DFT results

As1 Br1 Cl2 Mn3 (Pm) (-0.5% biaxial strain in the (010) plane) was studied in LDA, where its net magnetic moment equals 2.1 μB per atom.
NaInGa4Se8 (P-42m) was studied in HSE06, where its calculated smallest direct gap equals 1.863 eV.
Co1 Sb1 Sr1 (P6$_{3}$/mmc) was studied in SevenNet-0 (machine-learned potential) (remark: without LO-TO splitting), where its highest zone-center phonon frequency equals 195 cm⁻¹.
Cd5Zn2Se7 (R3m) was studied in r2SCAN, where its mean electron effective mass equals 0.10 electron masses.